Computed values

When Rb2HfSe3 [Cmcm] is calculated with the Bethe-Salpeter equation (on r2SCAN's bands, from G0W0's gap), the calculated lowest dipole-allowed excitonic transition energy (using the G_0W_0 gap) is 2.48 eV.

We ran the Bethe-Salpeter equation (on r2SCAN's bands, from G0W0's gap) on monoclinic HBO$_2$ [P2$_1$] (gap: G0W0) and found that its calculated lowest dipole-allowed excitonic transition energy (using the G_0W_0 gap) is 9.95 eV.

When rhombohedral magnesium scandium tantalum oxide Mg$_2$ScTaO$_6$ [R3] (gap: G0W0) is calculated with the Bethe-Salpeter equation (on r2SCAN's bands, from G0W0's gap), the calculated lowest dipole-allowed excitonic transition energy (using the G_0W_0 gap) is 5.89 eV.

We ran the Bethe-Salpeter equation (on r2SCAN's bands, from G0W0's gap) on monoclinic VK$_3$O$_3$S [P2$_1$/m] and found that its calculated lowest dipole-allowed excitonic transition energy (using the G_0W_0 gap) is 3.97 eV.

When K2PdH2 [Fdd2] (gap: G0W0) is calculated with the Bethe-Salpeter equation (on r2SCAN's bands, from G0W0's gap), the calculated lowest dipole-allowed excitonic transition energy (using the G_0W_0 gap) is 2.32 eV.

We ran the Bethe-Salpeter equation (on r2SCAN's bands, from G0W0's gap) on KVO2F2 [P21/m] and found that its calculated lowest dipole-allowed excitonic transition energy (using the G_0W_0 gap) is 2.49 eV.

When calcite-type GaBO$_3$ (gap: G0W0) is calculated with the Bethe-Salpeter equation (on r2SCAN's bands, from G0W0's gap), the calculated lowest dipole-allowed excitonic transition energy (using the G_0W_0 gap) is 6.75 eV.

When rhombohedral calcium tin oxide CaSnO$_3$ [R$\bar{3}$] is calculated with the Bethe-Salpeter equation (on r2SCAN's bands, from G0W0's gap), the calculated lowest dipole-allowed excitonic transition energy (using the G_0W_0 gap) is 5.36 eV.

When orthorhombic Hf(SO$_4$)$_2$·4H$_2$O [Fddd] is calculated with the Bethe-Salpeter equation (on r2SCAN's bands, from G0W0's gap), the calculated lowest dipole-allowed excitonic transition energy (using the G_0W_0 gap) is 6.97 eV.

We ran the Bethe-Salpeter equation (on r2SCAN's bands, from G0W0's gap) on monoclinic PNO$_4$ [P2$_1$/c] (gap: G0W0) and found that its calculated lowest dipole-allowed excitonic transition energy (using the G_0W_0 gap) is 2.98 eV.

When hexagonal CdB$_{21}$N$_{21}$ [P$\bar{6}$] (gap: G0W0) is calculated with the Bethe-Salpeter equation (on r2SCAN's bands, from G0W0's gap), the calculated lowest dipole-allowed excitonic transition energy (using the G_0W_0 gap) is 4.79 eV.

We ran the Bethe-Salpeter equation (on r2SCAN's bands, from G0W0's gap) on hexagonal actinium silver oxide AcAgO$_2$ [P6$_3$/mmc] (gap: G0W0) and found that its calculated lowest dipole-allowed excitonic transition energy (using the G_0W_0 gap) is 4.25 eV.

When KCN [Pmmn] (gap: G0W0) is calculated with the Bethe-Salpeter equation (on r2SCAN's bands, from G0W0's gap), the calculated lowest dipole-allowed excitonic transition energy (using the G_0W_0 gap) is 6.46 eV.

When LiNO3 [R-3c] (gap: G0W0) is calculated with the Bethe-Salpeter equation (on r2SCAN's bands, from G0W0's gap), the calculated lowest dipole-allowed excitonic transition energy (using the G_0W_0 gap) is 5.36 eV.

When tetragonal NaK$_2$PO$_4$ [I$\bar{4}$] (gap: G0W0) is calculated with the Bethe-Salpeter equation (on r2SCAN's bands, from G0W0's gap), the calculated lowest dipole-allowed excitonic transition energy (using the G_0W_0 gap) is 7.49 eV.

We ran the Bethe-Salpeter equation (on r2SCAN's bands, from G0W0's gap) on monoclinic NbKO$_2$F$_2$ [P2$_1$/m] (gap: G0W0) and found that its calculated lowest dipole-allowed excitonic transition energy (using the G_0W_0 gap) is 5.02 eV.